DFT results

Formula, Space group, Case, Theory, Remark, Result
Hg2Zn2OF6, Fd-3m, "neutral interstitial O (O_{i}), 44-atom supercell, referenced to the pure elements", r²SCAN+rVV10, -, formation energy 0.86 eV
ordered LaP0.25Sb0.25As0.5, Cmmm, -, BLYP, doubtful: it includes the strain energy of another functional's geometry, enthalpy of mixing ΔH_mix from the Cmmm end members La4PAs3 and La4PSb3 6.432 meV per atom
Mg7NiO8, P4/mmm, "In dopant on a Mg site (InMg) (site 3 of 4), 1-in-28 replacement", r²SCAN, -, ΔE_sub 4.59 eV
MnFe4, Fmmm, "(010) surface plane, 7.8 Å thin film", GGA-PBEsol, doubtful, net spin moment 1.77 μB/atom
Ag3Al4, R-3m, "(11-20) surface plane, 7.4 Å thin film", LDA, doubtful: it includes the strain energy of another functional's geometry, surface formation energy 1.31 J m-2
copper indium ditelluride, I-42d, "Sb dopant on an In site (SbIn), 1-in-8 replacement", HSE, -, ΔE_sub 1.90 eV
FeCoNi, -, "(001) film, about 11 Å thick (on the ordered crystal's own axes), with Mn for the outermost Fe", HISS, -, calculated band gap E_g 0.00 eV
Mg8Au3Sn2, Cmmm, "(110) surface, 7.6 Å film", MACE-MPA-0 (machine-learned potential), -, surface formation energy 0.55 J m-2
Nb3TiC2Ge2, P3m1, "Zr dopant on a Ti site (ZrTi), 1-in-4 replacement", GGA-PBEsol, -, ΔE_sub 0.07 eV
CoPd2Ni, R3m, -, r²SCAN, -, calculated band gap E_g 0.00 eV
ordered Pb2CdTe2.5Se0.5, C2/m, -, HSE, -, harmonic average of the effective mass of holes over crystal directions 0.193 mₑ
CsLiCdTe2, I-4m2, "(100) surface, 11.5 Å film", N12-SX, -, ionization potential (IP) 4.70 eV
Pb7Se6Te, R-3m, "neutral Se antisite on the Pb site (SePb) (site 3 of 4), cell size N_atoms = 42", HSE, -, mean outward relaxation of the nearest neighbours around the defect 0.036 angstrom; largest atomic shift in the host crystal 0.237 angstrom
MgIn8, -, "(001)-oriented film, thickness t ≈ 10 Å", HSE, doubtful, density of states N(E) averaged over approximately E_F ± 0.2 eV 0.328 states/eV per atom
Pt2PdZn4, I4/mmm, "neutral Zn antisite on the Pt site (ZnPt), cell size N_atoms = 28", rev-vdW-DF2, -, density of states N(E) averaged over approximately E_F ± 0.4 eV 0.295 states/eV per atom
BaPd2Al5, Immm, "(100) surface plane, 10.4 Å thin film", HSEsol, -, density of states N(E) averaged over approximately E_F ± 0.2 eV 0.461 states/eV per atom